{"formula": "amorphous Zn70W20Mg10 oxide", "xc": "r²SCAN with HSE06's shift", "remark": "a learned potential made the glass", "refractive index n at λ = 633 nm": 2.013}
{"formula": "a-SiC0.123N0.415 (ρ = 2.417 g/cm³)", "xc": "r²SCAN with HSE06's shift", "remark": "a learned potential made the glass; this method failed a lab check: refractive index", "refractive index n at λ = 633 nm": 3.370}